Calculations on Eu2Zn2P3 (C2/m) with r²SCAN+rVV10 yield a formation enthalpy of -1.02 eV atom⁻¹.
With r²SCAN+rVV10, we obtain for RbInO2 (rubidium indium oxide) (R-3m) a formation enthalpy of -1.81 eV atom⁻¹.
With r²SCAN+rVV10, we obtain for potassium triselenide (K2Se3) (Cmc21) a formation enthalpy of -0.96 eV atom⁻¹.
With r2SCAN, we obtain for SrRh4As2 (P42/mnm) a formation enthalpy of -0.65 eV atom⁻¹.
Calculations on TlBi3O4Cl2 (Amm2) with r²SCAN+rVV10 yield a formation enthalpy of -1.38 eV atom⁻¹.
Calculations on Ti3Sn5S12 (titanium tin sulfide) (Pm) with r²SCAN+rVV10 yield a formation enthalpy of -0.96 eV atom⁻¹.
With r²SCAN+rVV10, we obtain for intermetallic LaSn5 (P4/mmm) a formation enthalpy of -0.33 eV atom⁻¹.
With r²SCAN+rVV10, we obtain for anti-Ruddlesden–Popper Ca4Bi2O a formation enthalpy of -1.76 eV atom⁻¹.
With PBEsol, we obtain for orthorhombic perovskite HoGaO3 a formation enthalpy of -2.83 eV atom⁻¹.
Calculations on MoIn31P32 (Cmm2) with r²SCAN+rVV10 yield a formation enthalpy of -0.32 eV atom⁻¹.
Calculations on CdGaON (Pca21) with HSE06 yield a formation enthalpy of -0.80 eV atom⁻¹.
With r²SCAN+rVV10, we obtain for Cu2ZnGeTeSe3 (P1) a formation enthalpy of -0.36 eV atom⁻¹.